Simulation summary

formula  case  functional  remark  energy of the electron valley a fraction 0.21 from Γ toward Z, referenced to the CBM, undoped host [eV]  Δ energy of the conduction valley 0.21 of the way from Γ to Z above the CBM, doped vs. undoped [eV]  R electron valley energy relative to the conduction band bottom in the undoped host [eV]  change upon doping in the energy offset of the R conduction valley from the CBM [eV]
InAlP2 (P-4m2) with a substitutional Mg concentration of 3.4×10²⁰/cm³ (3.12% of In lattice sites)  periodically doped ordered alloy, neutral impurities, r2SCAN cell parameters from before doping, excluding SOC  DFT-r2SCAN  not checked against measurements  0.133  -0.004  0.264  0.005